DFT results

elementary step H₂* → 2H* on Ru(0001) with a F precoverage of 11.8 × 10¹⁴ atoms/cm², surface cell area 1.02 nm² by r2SCAN+rVV10//rev-vdW-DF2 (remark: not checked against measurements) -> reaction energy at infinite separation of the adsorbed species 0.13 eV
V_O in a-In-Ga-Zn-O (In:Ga:Zn = 10:1:1) by HSE06 (relaxed in HSE06) + transition-state theory with r2SCAN prefactors (remark: a learned potential made the glass; not checked against measurements) -> standard deviation among samples of the activation energy of the defect diffusivity D, charge +2, 100 to 400 °C 0.25 eV
hydroxylated monoclinic HfO₂(-111) with terminal and bridging OH densities of 2.3 and 2.3 nm⁻² respectively, band of the O-H stretch of OH bonded to Hf (one mode per cell) at the reacting site before the step O-H* + InMe3 → O-InMe2* + CH4, cell area 1.3 nm² by PBEsol (remark: not checked against measurements; rough, from few k-points) -> IR intensity per cell summed over both in-plane directions 9.7 km/mol
reactant complex of the gas-phase ligand exchange SiH2(CH3)(N(CH3)2) + BH3 → SiH3N(CH3)2 + BH2CH3, singlet state by PW6B95-D3(BJ)//ωB97X-D3(BJ) (remark: not checked against measurements) -> H − H(separated reactants) at 298 K -136.8 kJ/mol
the reaction HCl* → Cl* + H* on Si-terminated PtSi(011) (axes b < a < c) precovered with 7.6 Pt per nm², 1.58 nm² cell by harmonic transition-state theory on rev-vdW-DF2 (remark: this method missed its lab check on clean surfaces' barriers; the layer has a lower arrangement that the search missed; the saddle has no imaginary mode on a rigid slab) -> base-10 logarithm of the reactive sticking coefficient at 300 °C -0.2
first intermediate in the aqueous oxidation of the Si-Si bond of SiF3-SiH2F (a cluster model of silicon) by H2O2, 3 further explicit waters, etchant at 1 mol/L, multistep oxidation; at this point: with the bond whole by ωB97M-V/SMD//B3LYP-D4 -> Wiberg index of the scissile Si–Si bond to the leaving group 0.89, IAO-derived charge of the silicon center 1.64 e, q_IAO(leaving Si) 0.87 e
clean anatase TiO₂(101) surface, surface O atom (bonded to 2 Ti, and to Al of the adsorbate; level with the adsorbate-free surface's top heavy atom) beside intact adsorbed AlMe2(OiPr), surface coverage 0.86 nm⁻² by PBEsol ΔSCF on r2SCAN+rVV10 geometries (remark: its lab check passed, but had no case like this) -> O 1s binding energy (referenced to the vacuum level of the adsorbate-free surface, calibrated to one measured line) 536.09 eV, O 1s CLS relative to the substrate component 0.42 eV
8-monolayer-thick WSe₂ film with AbA BcB CaC AbA BcB CaC AbA BcB stacking order, atomic planes listed from the bottom, A/B/C for anions and a/b/c for cations by rev-vdW-DF2 (remark: not checked against measurements; sensitive to the choice of valence shells) -> interlayer binding energy per van der Waals gap 22.52 meV Å⁻²